When the reaction Co(tmeda)Cl2* + SiCl3* → Co(tmeda)Cl* + SiCl4* on Si-terminated CoSi2(111) (tmeda: tetramethylethylenediamine) is calculated with r2SCAN+rVV10//rev-vdW-DF2 (remark: the same calculation in rev-vdW-DF2 missed its lab check; close to its periodic image, so may depend on the cell's size; further bonds break past the saddle; the top lies below the separated reactants or products), the E_a relative to separately adsorbed reactants is 0.00 eV.
When H₂* + Br* → HBr* + H* on the silicon-terminated (112) surface of tetragonal MoSi₂ is calculated with harmonic transition-state theory on rev-vdW-DF2 (remark: this method missed its lab check on barriers), the log10 of the forward rate constant in site⁻¹ s⁻¹ at 200 °C and unit coverages is -0.6, the log10 of the forward rate constant in site⁻¹ s⁻¹ at 300 °C and unit coverages is 1.1, the log10 of the forward rate constant in site⁻¹ s⁻¹ at 400 °C and unit coverages is 2.3 and the 300 °C reverse rate constant per site at unit coverages, log10(k/s⁻¹) is 10.5.
When the gas-phase ion-pair formation e⁻ + GeMe3(SiCl3) → GeMe3⁺ + SiCl3⁻ + e⁻ is calculated with PBE0-D3(BJ)//ωB97X-D3(BJ) (remark: not checked against measurements), the thermodynamic threshold energy at 0 K is 6.75 eV.
We ran PBE0-D3(BJ)//ωB97X-D3(BJ) on the gas-phase protolysis Al(CH3CH(CH3)O)(CH3)2 + HCOOH → Al(CH3CH(CH3)O)(HCOO)(CH3) + CH4 and found that its ΔH of reaction at 298 K is -197.3 kJ/mol.
When dissociation of adsorbed cyclo[C(CC)CHCHCHCHCH] into cyclo[C(CC)CCHCHCHCH]* and H* on Mo(111) is calculated with harmonic transition-state theory on optB88-vdW//rev-vdW-DF2 (remark: the same calculation in rev-vdW-DF2 missed its lab check on barriers; a lower minimum than the products' lies just after the saddle), the 300 °C reverse rate constant per site at unit coverages, log10(k/s⁻¹) is 4.6.
We ran rev-vdW-DF2//PBE0-D3(BJ) on the gas-phase reaction cyclo[CH2CH2CH2CH2CH2CH2CHCH] → cyclo[CH2CH2CH2CH2CHCHCHCH] + H2 (remark: not checked against measurements) and found that its molar reaction enthalpy at 298 K is 75.6 kJ/mol.
When the reaction Rh(acac)(cod)* → Rh(acac)* + cod* on Rh(211) precovered with 11.2 H per nm² (1.78 nm² cell, acac: acetylacetonate, cod: 1,5-cyclooctadiene) is calculated with RPBE//rev-vdW-DF2 (remark: a lower path may have been missed; only an estimate, as no saddle converged), the transition-state energy referenced to the vapour-phase reactant is 1.89 eV.
We ran HSE06 on r2SCAN geometries on an O atom (bonded to 4 In; 3.91 Å from the defect) at interstitial H (charge -1; as a hydroxyl; nearest metals In at 2.6 Å, In at 2.7 Å, In at 2.8 Å, In at 2.8 Å and In at 3.1 Å) in a-In₂O₃ (remark: such values missed their lab check; a learned potential made the glass; it may ionize in a larger cell; metals trap two of the electrons, and in HSE06 such forms are almost never as stable as charge +1; includes a lasting rearrangement of the glass) and found that its electric quadrupole coupling constant C_Q of the O-17 nucleus is -1.33 MHz.
We ran r2SCAN-D4//ωB97X-D3(BJ) on the dissociation of gaseous W(C₂H₄)(CO)₄ into W(CO)₄ and C₂H₄ (remark: not checked against measurements) and found that its bond dissociation energy D_0 is 1.79 eV.
When Si_O in alpha-Al₂O₃ (space group R3̄c) (q = +4, Si displaced from the lattice site on relaxation, similar to a vacancy–interstitial complex) is calculated with PBEsol, the interatomic distance from Si to each of its 2 nearest O among the neighbours of Si and of its original site is 1.65 Å, the spring constant for stretching between silicon and each of the 2 closest oxygen atoms adjacent to it or to its initial position is 24.1 eV/Å², the interatomic distance from Si to each of its 2 nearest Al among the neighbours of Si and of its original site is 2.72 Å, the spring constant for stretching between silicon and each of the 2 closest aluminum atoms adjacent to it or to its initial position is 3.5 eV/Å², the distance r(Si–Al) to the 3rd–4th nearest Al (counting atoms neighbouring Si or its initial position) is 2.95 Å and the k_stretch(Si–Al) for the 3rd–4th closest Al to Si among those adjacent to it or to its initial site is 3.5 eV/Å².
We ran r2SCAN+rVV10 on one Al atom on free-standing monolayer h-BN with a single B vacancy, at 4% biaxial tension (relaxed adsorbed position, 71 atoms per periodic cell of the sheet) and found that its E_HOMO − E_vac (atom side) is -6.12 eV and its absolute LUMO level on the vacuum scale, atom side is -1.10 eV.
When SiBr₂N(CH₃)₂* on Si-terminated TaSi₂(101̄2) is calculated with r2SCAN+rVV10//rev-vdW-DF2 (remark: the same calculation in rev-vdW-DF2 missed its lab check), the formation energy referenced to gas-phase CH₄, NH₃, SiH₄, HBr and H₂ is -1.81 eV.